Computed values

1. Ga2Cl6-adsorbed α-cristobalite SiO2 (101) surface, 4.9 single silanol groups/nm², adsorbed without dissociation, 0.61/nm²: RPBE-D3//r²SCAN+rVV10 (remark: the same calculation in r2SCAN+rVV10 missed its lab check; partly dissociated, with a bond stretched by over 18%) adsorption energy E_ads (negative = exothermic) -0.90 eV
2. (CH3)3CNH2 adsorbed on Rh(111) precovered with 7.9 NH per nm², 1.01 nm² cell: RPBE//rev-vdW-DF2 (remark: the same calculation in rev-vdW-DF2 missed its lab check on clean surfaces) E_ads (negative if bound) 0.13 eV
3. adsorption structure of C2H2 on unterminated cubic TaN(100), distorted, adsorbed without dissociation, 0.65/nm²: vdW-DF2 (remark: the same calculation in r2SCAN+rVV10 missed its lab check; the clean slab has a lower form in this method; the thin slab distorts; the surface is metastable, as it has a lower form; a bond of the surface opens) adsorption energy E_ads (negative = exothermic) -1.82 eV
4. SiH3 adsorbed on bare RuAl(110), coverage 1.00 per nm², intact: vdW-DF2 (remark: the same calculation in r2SCAN+rVV10 missed its lab check; partly dissociated, with a bond stretched by over 18%; at best metastable, as a reacted form is lower in r2SCAN+rVV10) adsorption energy E_ads (negative = exothermic) -2.01 eV
5. adsorption system of CF2 on hydroxylated In2O3(111) (bixbyite), 3.4 bridging OH nm^-2, adsorbed without dissociation, 0.56/nm²: rev-vdW-DF2//r²SCAN+rVV10 (remark: not checked against measurements; electrons probably enter the slab's conduction band, so it's sensitive to the cell and method; a lower structure may have been missed; a bond of the surface opens) adsorption energy E_ads (negative = exothermic) -2.67 eV
6. OH(ads) on clean Cu(100), adsorbed without dissociation, 0.99/nm²: vdW-DF2 (remark: the same calculation in r2SCAN+rVV10 missed its lab check) adsorption energy E_ads (negative = exothermic) -2.92 eV
7. H2 on Ir(111) in the presence of preadsorbed EtCp (2.5 ligands/nm²), slab area 1.61 × 10⁻¹⁴ cm² per cell: rev-vdW-DF2 (remark: this method missed its lab check on clean surfaces; it may split as it lands) E_ads (negative if bound) -0.08 eV
8. Hf(NMe2)4 adsorbed on TiN(111), with a full layer of O in the places of the next N, and H on one O in three, adsorbed without dissociation, 0.62/nm²: r²SCAN+rVV10 (remark: not checked against measurements; an idealized termination; at best metastable, as a reacted form is lower in r2SCAN+rVV10) adsorption energy E_ads (negative = exothermic) -0.92 eV